First-principles data

Task: estimate the DFT-r2SCAN result for Ni₃Pt₄Sb (space group I4/mmm, #139).
Answer: intensity reflection coefficient at 450 nm 58 %, intensity reflection coefficient at 550 nm 60 %, intensity reflection coefficient at 633 nm 62 % and intensity reflection coefficient at 650 nm 62 %

Q: What does r²SCAN+rVV10 give for AuGeTe (space group Pmn2₁, #31)?
A: The intensity reflection coefficient at 450 nm is 51 %, the intensity reflection coefficient at 550 nm is 52 %, the intensity reflection coefficient at 633 nm is 51 % and the intensity reflection coefficient at 650 nm is 51 %.

Task: estimate the DFT-r2SCAN result for ScHfAg (space group Cmcm, #63).
Answer: intensity reflection coefficient at 450 nm 55 %, intensity reflection coefficient at 550 nm 53 %, intensity reflection coefficient at 633 nm 54 % and intensity reflection coefficient at 650 nm 53 %

Task: estimate the DFT-r2SCAN result for MgIrPdZn (space group F4̄3m, #216).
Answer: intensity reflection coefficient at 450 nm 58 %, intensity reflection coefficient at 550 nm 59 %, intensity reflection coefficient at 633 nm 60 % and intensity reflection coefficient at 650 nm 60 %

Q: What does r²SCAN+U give for BaMnAsO₆ (space group P312, #149)?
A: The intensity reflection coefficient at 450 nm is 14 %, the intensity reflection coefficient at 550 nm is 12 %, the intensity reflection coefficient at 633 nm is 8 % and the intensity reflection coefficient at 650 nm is 7 %.

Q: What does DFT-r2SCAN give for B2 ErAu?
A: The intensity reflection coefficient at 450 nm is 33 %, the intensity reflection coefficient at 550 nm is 41 %, the intensity reflection coefficient at 633 nm is 62 % and the intensity reflection coefficient at 650 nm is 66 %.

Task: estimate the DFT-r2SCAN result for ordered Sr₀.₅Ca₀.₅Zn₅ (space group Pmmm, #47).
Answer: intensity reflection coefficient at 450 nm 65 %, intensity reflection coefficient at 550 nm 64 %, intensity reflection coefficient at 633 nm 61 % and intensity reflection coefficient at 650 nm 61 %

Q: What does r²SCAN+rVV10 give for SrNbP (space group P4/nmm, #129)?
A: The intensity reflection coefficient at 450 nm is 40 %, the intensity reflection coefficient at 550 nm is 39 %, the intensity reflection coefficient at 633 nm is 37 % and the intensity reflection coefficient at 650 nm is 37 %.

Task: estimate the DFT-r2SCAN result for half-Heusler CoMnTe.
Answer: intensity reflection coefficient at 450 nm 48 %, intensity reflection coefficient at 550 nm 44 %, intensity reflection coefficient at 633 nm 40 % and intensity reflection coefficient at 650 nm 41 %

Q: What does DFT-r2SCAN give for La₂NiPdP₂ (space group P6̄m2, #187)?
A: The intensity reflection coefficient at 450 nm is 35 %, the intensity reflection coefficient at 550 nm is 46 %, the intensity reflection coefficient at 633 nm is 40 % and the intensity reflection coefficient at 650 nm is 40 %.

Q: What does DFT-r2SCAN give for SrRh₂GeSi (space group P4/nmm, #129)?
A: The intensity reflection coefficient at 450 nm is 46 %, the intensity reflection coefficient at 550 nm is 49 %, the intensity reflection coefficient at 633 nm is 61 % and the intensity reflection coefficient at 650 nm is 63 %.

Q: What does DFT-r2SCAN give for LaGaGe2 (space group P4/mmm)?
A: The intensity reflection coefficient at 450 nm is 66 %, the intensity reflection coefficient at 550 nm is 72 %, the intensity reflection coefficient at 633 nm is 78 % and the intensity reflection coefficient at 650 nm is 78 %.